1. gas-phase dissociative ionization e⁻ + Hdmap → CH3CH(CH2)OH + NMe2⁺ (rearranged) + 2 e⁻, parent molecule: 1-dimethylamino-2-propanol: CCSD(T)//ωB97X-D3(BJ) thermochemical threshold E<sub>th</sub>(0 K) 9.22 eV
2. bulk crystalline AgCl in Fm-3m, etch reaction AgCl(s) + TMEDA(g) → AgCl(TMEDA)(g) (TMEDA = tetramethylethylenediamine): r²SCAN+rVV10 overall reaction energy per atom removed 0.74 eV
3. Al(iPr-amd)(CH3)2 adsorbed on Co(0001), iPr-amd: N,N'-diisopropylacetamidinate: optB88-vdW//rev-vdW-DF2 (remark: the same calculation in rev-vdW-DF2 missed its lab check; some starts fell apart, so it may be short-lived) E<sub>ads</sub> (negative if bound) -1.30 eV, reaction energy to form it from solid aluminum and gaseous CH<sub>4</sub>, NH<sub>3</sub> and H<sub>2</sub> 5.06 eV
4. monoclinic zirconia in #14, gallium on the zirconium site neighboring silicon on the zirconium site, charge -1, atom: Si with 4 O at 1.65 to 1.68 Å, part of the defect: r²SCAN Si Bader charge q (ground state) 3.19 e
5. NH<sub>2</sub>NH adsorbed on Ru(10-15) precovered with 1.2 chd per nm², 1.69 nm² cell, chd: 1,3-cyclohexadiene: rev-vdW-DF2 net Bader charge of the adsorbate -0.30 e, change in work function due to adsorption -0.41 eV, harmonic ν<sub>max</sub> of the adsorbate 3358 cm^-1
6. hydroxylated β-Ga<sub>2</sub>O<sub>3</sub>(010) surface with 5.8 terminal and 5.8 bridging OH groups per nm², C atom (in C4H10GaO; bonded to 2 H, C and Ga) of the adsorbed product of the step O-GaEt2* + N2O → O-GaEt(OEt)* + N2 (earlier: GaEt3 binds at O-H and loses Et as C2H6), coverage 0.73 per nm²: r²SCAN+rVV10 (remark: the product may have lower forms) bond distance R(C–H) 1.09 Å, C–C bond length 1.53 Å, bond distance R(C–Ga) 1.95 Å, perpendicular height above the outermost heavy atom of the adsorbate-free substrate 1.5 Å
7. ZnO (zinc oxide), nitrogen on the oxygen site neighboring sodium on the zinc site, charge +2, C1 symmetry: RPBE at r²SCAN's lattice length of the defect's N-O bond 1.265 Å
8. [Ni(NH<sub>3</sub>)<sub>2</sub>(H<sub>2</sub>O)<sub>4</sub>]³⁺ in aqueous solution, octahedral, doublet: ωB97M-V/SMD//B3LYP-D4 with 12 explicit outer waters total intrinsic atomic orbital (IAO) charge on the outer waters 0.74 e
9. Nd/Al co-doped SrTiO<sub>3</sub> perovskite (6 Nd replacing Sr and 6 Al replacing Ti per 8 f.u.), one quasi-random cell, stress-free, space group Amm2, pseudocubic axes a ≤ b ≤ c, single domain at 0 K and fixed strain: r²SCAN+rVV10 with PBEsol's Born charges and ε∞ (remark: this method missed its lab check; omits the quantum motion that keeps real SrTiO3 non-polar) mean static dielectric constant ε<sub>0</sub> 28.3, static dielectric tensor component ε<sub>aa</sub> 31.2, total (electronic + ionic) dielectric constant along b 26.9, zero-frequency relative permittivity for E ∥ c 26.9
10. reaction Mo(CH2CHCH2)Cp(CO)2* → Mo(cyclo[CCHCHCHCH])(CH2CHCH2)(CO)2* + H* on Mo(110) precovered with 9.1 CO per nm², 1.75 nm² cell: harmonic transition-state theory on optB88-vdW//rev-vdW-DF2 (remark: the same calculation in rev-vdW-DF2 missed its lab check on clean surfaces' barriers; the barrier may be far too high, as the path may not begin at the reactant's lowest pose; any barrier to entering the layer is left out; may be too fast, as any rise to the separated fragments isn't counted) log10(reaction probability per collision from the gas) at 300 °C, site blocking by the layer ignored -4.1
11. HfZrO<sub>4</sub> (HZO) in #7, fluorine on the oxygen site neighboring titanium on the hafnium site, polar orthorhombic phase, Hf and Zr in alternate (001) planes, charge +2, spin 1/2, on the O site with 1 Hf and 2 Zr at a mean 2.11 Å, about C1 symmetry, nucleus: Ti with 6 O at 1.88 to 2.11 Å and 1 F at 2.44 Å, part of the defect, 2.1 Å from the atom with the most spin: r²SCAN on HSE06 geometries N↑ − N↓ in the atom's Voronoi cell -0.035 electrons
12. amorphous In<sub>2</sub>O<sub>3</sub>, O atom (bonded to 3 In; 2.86 Å from the defect) at an O vacancy holding two H (charge +2; as one H on metal and a hydroxyl; the missing O was bonded to 4 In; nearest metals In at 2.1 Å, In at 2.1 Å, In at 2.4 Å, In at 2.6 Å and In at 3.5 Å): r²SCAN (remark: not checked against measurements; a learned potential made the glass; without the cell's charged background, about 0.2 eV higher per unit of positive charge; with the core hole its sign may differ) initial-state O 1s binding energy relative to the average for oxygen in the defect-free film -0.58 eV, initial-state chemical shift of the O 1s XPS binding energy from the same atom's defect-free value 0.04 eV
13. tetragonal TiAl (titanium aluminide) in #123, free-standing 1.85 nm thick (111) film, indices of the four-atom cell, 8 atomic layers, 300 K, current along [1-10]: r²SCAN (remark: not checked against measurements; a lower magnetic state may have been missed; magnetic here, unlike the bulk, perhaps spuriously; functionals differ widely on its moments) ballistic conductance per unit width G/W 9.91 G₀/nm, ballistic conductance per unit area 0.415 ×10¹⁵ S/m², (G<sub>bal</sub>/A)/(G<sub>bal</sub>/A)_bulk 0.493, conductivity normalised by its bulk value at the same constant τ 0.350, G↑/(G↑ + G↓) in the ballistic limit (↑ = majority spin) 39 %
14. amorphous In-Ga-Zn-O (In:Ga:Zn = 1:4:1), O atom (neighbours Ga at 1.90 Å (which has 4 O), Ga at 1.91 Å (5 O), In at 2.18 Å (5 O)), defect-free, quenched sample 5, 1 eV broadening, energy scale calibrated to ZnO's measured peak: LAK with a full core hole on r²SCAN geometries (remark: such values missed their lab check; a learned potential made the glass) O K-edge absorption onset at a cross section of 0.25 Mb 532.22 eV, O K-edge absorption centroid position in the 528–548 eV window 538.52 eV, position of the 1st of 3 absorption peaks at the O K edge 534.4 eV, O K-edge XAS peak position (peak 2 of 3) 540.7 eV, energy of the 3rd of 3 peaks in the O K-edge XAS spectrum 544.9 eV
15. amorphous GaZnO_x (Ga/Zn = 1/1), Zn atom (bonded to 4 O; to 5 O without the defect; 3.42 Å from the defect) at interstitial H (charge -1; as H on metal; nearest metals Zn at 1.7 Å, Zn at 1.7 Å, Ga at 2.6 Å, Ga at 3.0 Å and Zn at 3.4 Å): HSE06 on r²SCAN geometries (remark: such values missed their lab check; a learned potential made the glass; the structure isn't a minimum in HSE06; usually not the lowest form at this charge) ⁶⁷Zn quadrupolar coupling constant C_Q 26.1 MHz
16. Si<sub>32</sub>C<sub>16</sub>O<sub>48</sub>H<sub>32</sub> supercell representing OSG (SiCOH) with one CH<sub>2</sub> bridge per three oxygen bridges, reaction Si-O + H2S → Si-SH + H-O of one molecule with one Si-O bond, at one 1.62 Å bond picked as typical, with the attacked Si bonded to 3 O and 1 C, and the leaving O to 2 Si at an angle of 133° to the bond, at the transition state: r²SCAN+rVV10 (remark: the glass is a bond-switching model; the attacked bond doesn't fully break) imaginary frequency (rest of the glass fixed) 180 cm^-1, distance between the attacked Si and the leaving O 1.91 Å, distance of the molecule's sulfur atom from the attacked silicon atom 2.48 Å, d(S_molecule–H_transferred) 2.42 Å, distance between the leaving O and the transferred H 0.98 Å
17. clean anatase (101) face of TiO<sub>2</sub>, reaction NH3 → NH2* + H* (dissociative adsorption), 1.16 nm² cell: r²SCAN+rVV10 ZPE correction to the activation energy relative to the adsorbed state -0.12 eV, ΔE<sub>ZPE</sub> of the TS, referenced to infinitely separated reactants -0.02 eV, change in zero-point energy upon adsorption, before any reaction 0.10 eV, zero-point energy correction to ΔE<sub>rxn</sub> (separated reactants → product) 0.00 eV
18. Ge(001)-(2×1) with all other surface sites capped by H, reaction SiCl4(g) → SiCl3* + Cl* (dissociative adsorption; SiCl3 goes to the Ge atom and Cl to the Sn atom) at neighbouring atoms of two dimers in one row (bare Ge and bare Sn), 2.56 nm² cell: HSE06-D3(BJ)//r²SCAN+rVV10 with a ωB97M-V cluster correction (remark: not checked against measurements) reactant adsorption energy (negative if bound) -0.61 eV, reaction energy with the separated reactants as the zero of energy, to the product -2.01 eV
19. aqueous conversion of [Mn(C2H7NO)2(H2O)2]²⁺ (distorted octahedral, sextet, ligand bound by 2 alcohol OH and 2 amine N, protonated at coordinated alcohol O ×2) to [Mn(C2H7NO)2(H2O)3]²⁺ (octahedral, sextet, ligand bound by 1 alcohol OH and 2 amine N, protonated at alcohol O and coordinated alcohol O), balanced by liquid water; ligand, in any protonation state: ethanolamine: ωB97M-V/SMD//B3LYP-D4 with no outer waters (remark: not checked against measurements) ΔG° at 25 °C 16.2 kJ mol⁻¹
20. amorphous In-Ga-Zn oxide (In:Ga:Zn = 1:1:4), O atom (of a hydroxyl; neighbours Ga at 1.87 Å (which has 4 O), Ga at 1.94 Å (5 O); H at 0.990 Å; 0.99 Å from the defect) at interstitial H (charge +1; as a hydroxyl; nearest metals Zn at 2.3 Å, Ga at 2.4 Å, Zn at 2.5 Å, Ga at 2.6 Å and Zn at 3.1 Å): LAK on r²SCAN geometries (remark: such values missed their lab check; a learned potential made the glass; includes a lasting rearrangement of the glass) ¹⁷O QCC (C_Q) 7.35 MHz, electric-field-gradient (EFG) asymmetry η 0.67
21. C<sub>96</sub>H<sub>54</sub> model of a-C:H at 36 at% H, reaction C=C + HBr → C(Br)-CH of one molecule with one C=C bond, at one 1.37 Å bond picked for a low product, with the attacked C bonded to 1 H and 2 C, and the double bond's other C to 3 C at angles of 108° and 127° to the bond: PBE0-D3(BJ) on r²SCAN+rVV10 geometries (remark: not checked against measurements; the glass is a bond-switching model; other bonds change too; the molecule is no longer intact at the start) relative energy ΔE of the reactant complex (free gas + empty glass = 0) -1.37 eV
22. bare θ-TaN(0001), ending in Ta, F atom (in C5HF6O2; bonded to C; one of 6 alike) of reacted hexafluoroacetylacetone (enol) (split into C5HF6O2 (on Ta) and H (on Ta)), coverage 1.12 per nm²: PBEsol ΔSCF on r²SCAN+rVV10 geometries (remark: not checked against measurements; the surface is metastable, as it has a lower form; other products may be lower) core-level F 1s binding-energy shift (relative to F bonded to C in gaseous Hhfac, a mean over 6 such atoms, after adding the adsorbate-free surface's work function) -2.17 eV
23. N(SiH3)3/bare GaAs(110), coverage 0.74 per nm², intact: r²SCAN+rVV10 surface distortion energy 0.05 eV, E<sub>def</sub>(adsorbate) 0.09 eV, interaction energy of the deformed adsorbate and surface -0.94 eV, E<sub>ads</sub>,nl (nonlocal dispersion part of the adsorption energy) -0.37 eV
24. GaN (gallium nitride), cadmium on the gallium site neighboring sulfur on the nitrogen site, charge 0, atom: Ga with 3 N at 1.91 to 1.92 Å and 1 S at 2.22 Å, 2.2 Å from the defect: r²SCAN ΔSCF (remark: such values missed their lab check, which had only other elements) Ga 2p core-level shift relative to the perfect crystal 0.34 eV, initial-state term of ΔE<sub>B</sub>(Ga 2p) (defective minus perfect crystal) 0.47 eV, final-state contribution to the Ga 2p core-level shift relative to the perfect crystal -0.13 eV